trigonal AlGa4Sb6Sc [P3m1] was studied in PBEsol, where its formation enthalpy equals -0.1 eV/atom.
Within PET-OMAD-S (machine-learned potential), monoclinic HfPtS5TeZr [Cm] (remark: doubtful: it includes the strain energy of another functional's geometry) is found to have a formation enthalpy of -1.1 eV/atom.
tetragonal Ba4BrSbTe2 [I4/mmm] was studied in r2SCAN, where its formation enthalpy equals -2.0 eV/atom.
Within optB86b-vdW, orthorhombic S2SeY2 [Immm] (remark: doubtful: it includes the strain energy of another functional's geometry) is found to have a formation enthalpy of -2.2 eV/atom.
cubic AlCuPtZr [F-43m] was studied in rSCAN (remark: doubtful: it includes the strain energy of another functional's geometry), where its formation enthalpy equals -0.8 eV/atom.
Within r2SCAN, trigonal Al3Fe2 [P-3m1] (remark: not the ground state) is found to have a formation enthalpy of -0.2 eV/atom.
Cs2PdH4 [I4/mmm] was studied in HSE06, where its formation enthalpy equals -0.4 eV/atom.
Within rVV10, tetragonal C4CaHgN4S4 [I-4] (remark: doubtful: it includes the strain energy of another functional's geometry) is found to have a formation enthalpy of -0.2 eV/atom.
tetragonal CdMgZr [P4/nmm] was studied in r²SCAN-L (remark: doubtful: it includes the strain energy of another functional's geometry), where its formation enthalpy equals -0.1 eV/atom.
monoclinic Ag2Ca2La2S5Se [Cm] was studied in PBEsol, where its formation enthalpy equals -1.6 eV/atom.
tetragonal Au3LiY4 [P4/mmm] was studied in PBEsol, where its formation enthalpy equals -0.6 eV/atom.
Within r2SCAN, tetragonal Na2RaSe4Sn [I-42m] is found to have a formation enthalpy of -1.3 eV/atom.